{"compound": "amorphous InGaZnO4", "system": "O atom (bonded to 3 In and 1 Zn; 3.54 Å from the defect) at an O vacancy holding one H (charge +1; as H on metal; the missing O was bonded to 1 In, 1 Ga and 1 Zn; nearest metals Zn at 1.9 Å, Ga at 2.0 Å, In at 2.2 Å, Ga at 2.6 Å and Ga at 2.9 Å)", "method": "HSE06 on r2SCAN geometries", "remark": "such values missed their lab check; a learned potential made the glass", "¹⁷O quadrupole coupling constant (C_Q) [MHz]": 2.47}
{"compound": "second transition state in the aqueous cleavage of the Si-C bond of Si(OH)3-CH(SiH3)2 (a cluster model of SiC or SiCO) by acid hydrolysis with H3O⁺", "system": "3 further explicit waters, etchant at 1 mol/L, dissociative path; at this point: Si-C breaks", "method": "B3LYP-D4/C-PCM", "Si–C(leaving group) distance [Å]": 2.446, "magnitude of the imaginary frequency ν‡ [cm^-1]": 97}
{"compound": "methylated amorphous SiO2 (a model of SiOCH), with 2.8 Si-CH3 and 1.4 OH per nm²", "system": "reaction O-[C3H9Si]* + Ru(EtCp)(dmpd) → O-Ru(EtCp)* + [C3H9Si]dmpd (Ru(EtCp)(dmpd) = (2,4-dimethylpentadienyl)(ethylcyclopentadienyl)ruthenium) at a full inhibitor layer of (dimethylamino)trimethylsilane (bound by SiMe3(NMe2) + H* → SiC3H9* + C2H7N; 0.7 per nm²), 1.45 nm² cell", "method": "ωB97M-V//r2SCAN+rVV10", "remark": "not checked against measurements; one patch of a glass that a learned potential made; the slab may have a lower form", "TS energy relative to separated reactants [eV]": 2.50, "ΔE‡ (from the adsorbed state) [eV]": 3.29, "ΔE_rxn (separated reactants → adsorbed products) [eV]": 1.11, "ΔE_rxn (separated reactants → separated products) [eV]": 2.84}
{"compound": "H-passivated Si(110) with a single H bonded to every outermost Si atom", "system": "reaction Si-H* + aniline → Si-NHPh* + H2, 1.25 nm² cell", "method": "ωB97M-V//r2SCAN+rVV10", "remark": "r2SCAN+rVV10 missed its lab check on barriers", "ΔE‡ (from the adsorbed state) [eV]": 2.44, "TS energy relative to separated reactants [eV]": 1.86}